Task: estimate the HSE06 result for MoSiGe (space group P3212, #153) (+1.5% (0001) biaxial strain).
Answer: unit cell dimension a 4.744 Å, unit cell dimension c 6.594 Å, ρ 7.622 g/cm3, mean nearest-neighbour distance 2.584 Å, shortest Si nearest-neighbour distance 2.583 Å and maximum first-shell Si–neighbour separation r_max 2.751 Å

Task: estimate the LDA result for BaPdGe3 (space group I4mm, #107) (-3% [110] uniaxial strain, lateral dimensions fixed).
Answer: D(E) averaged from about 0.2 eV below to about 0.2 eV above EF 0.350 states/eV per atom, E_strain 8.688 meV per atom and uniaxial stress σ (positive in tension) -4.585 GPa

Task: estimate the HSE06 result for RuNi8 (space group I4/mmm).
Answer: total magnetic moment per atom 1.00 μB per atom

Task: estimate the HSE06 result for V4NbC4 (space group I4/m, #87).
Answer: volume per atom 10.1 Å3/atom

Q: What does MACE-MPA-0 (machine-learned potential) give for Hf2SnZrSe8 (space group P3m1, #156) (remark: doubtful: it includes the strain energy of another functional's geometry)?
A: The formation enthalpy is -1.09 eV per atom.

Task: estimate the optB86b-vdW result for MgBi2Te4 (space group R-3m).
Answer: formation enthalpy -0.41 eV per atom

Q: What does PBEsol give for Cu3TaSe3Te (space group R3m)?
A: The B0 is 40 GPa.

Q: What does r2SCAN give for Ge4C (space group R3m) (+1% biaxial strain in the (0001) plane) (remark: without LO-TO splitting)?
A: The highest optical phonon frequency at Γ is 633 cm-1.

Q: What does HSE06 give for CuSnGe2O6 (space group R3, #146)?
A: The calculated bandgap energy is 0.00 eV.

Q: What does AM05 give for Nb2B3 (space group Imm2, #44)?
A: The D(E) averaged from about 0.2 eV below to about 0.2 eV above EF is 0.485 states/eV per atom.

Task: estimate the PET-OMat-S (machine-learned potential) result for In2Ga2Al3P7 (space group R3m).
Answer: B0 73 GPa

Q: What does PBEsol give for TlSe3Cl (space group R3m, #160)?
A: The lowest zone-center optical phonon frequency (negative if imaginary) is -50.17 cm-1.

Q: What does PBEsol give for Ca4PbTe5 (space group I4/mmm) (+5.4% shear strain between [100] and [001])?
A: The E_strain is 4.669 meV per atom and the τ is 0.874 GPa.

Q: What does rev-vdW-DF2 give for Cs2ZrBr5I (space group I4mm, #107) ((100) biaxial strain, ε∥ = +1.6%, ε⊥ = 0)?
A: The calculated bandgap energy is 2.17 eV.

Q: What does vdW-DF-C09 give for MoWOF8 (space group Cm, #8)?
A: The highest spin moment of any atom is 1.171 Bohr magnetons.

Task: estimate the evGW0@r²SCAN result for ordered Cd0.75Zn0.25S (space group P-4m2, #115).
Answer: calculated bandgap energy 2.41 eV